Simulation summary

The etch step (*O)3Si(NH2) + HF(g) + NH3(g) → (*O)2SiF(NH2) + *OH + NH3(g) (HF breaking the Si-O back bond, with NH3 as the proton's relay) on α-cristobalite SiO2(101) with 4.9 NH2 per nm² (1.63 nm² surface cell) was studied in HSE06-D3(BJ)//r2SCAN+rVV10 with a CCSD(T) cluster correction (remark: not checked against measurements; a better way to the gas may need less; the surface is metastable, as it has a lower form), where its desorption energy of the gaseous product equals 0.32 eV.

Within r2SCAN+rVV10, the reaction P(SiH3)3(g) + Cl* → P(SiH3)2* + SiH3Cl(g) (exchange with a surface group; the two bonds swap partners) at a surface Ge atom next to Si on chlorine-covered silicon (001) 2×1 surface (2.36 nm² surface cell) (remark: not checked against measurements; includes a rearrangement after desorption) is found to have a desorption energy of the gaseous product of -0.30 eV.

The etch step (*N)2(*NH)SiF + HF(g) + NH3(g) → (*N)(*NH)SiF2 + *NH + NH3(g) (HF breaking the Si-N back bond (to *N), with NH3 as the proton's relay) on β-Si3N4(0001) with 6.0 OH and 6.0 NH per nm² (1.50 nm² cell) was studied in HSE06-D3(BJ)//r2SCAN+rVV10 (remark: not checked against measurements; a better way to the gas may need less; the surface is metastable, as it has a lower form), where its desorption energy of the gaseous product equals 0.42 eV.

The reaction O-H* + W(NtBu)2(NMe2)2 → O-W(NtBu)2(NMe2)* + HNMe2 (first ligand exchange) on hydroxylated α-Al2O3(0001), with 15.3 bridging OH per nm² (1.37 nm² cell) was studied in rev-vdW-DF2//r2SCAN+rVV10 (remark: not checked against measurements; includes a rearrangement after desorption; other bonds change too), where its desorption energy of the gaseous product equals -0.72 eV.

Within RPBE//r2SCAN+rVV10, the reaction O-H* + Hf(NEt2)4 → O-Hf(NEt2)3* + HNEt2 (first ligand exchange) on hydroxylated monoclinic HfO2(-111) with 2.3 terminal and 2.3 bridging OH/nm² (1.31 nm² surface cell) (remark: not checked against measurements; includes a rearrangement after desorption) is found to have a desorption energy of the gaseous product of -0.91 eV.

Within RPBE//r2SCAN+rVV10, the reaction Si2H6(g) + Cl* → SiH3* + SiH3Cl(g) (exchange with a surface group; the two bonds swap partners) at a surface Si atom that is rebonded to a step on stepped Cl-covered Si(001)-(2×1) with SB steps of the rebonded type (4.73 nm² surface cell) (remark: not checked against measurements; includes a rearrangement after desorption; other bonds change too; the product isn't quite the equation's) is found to have a desorption energy of the gaseous product of -2.67 eV.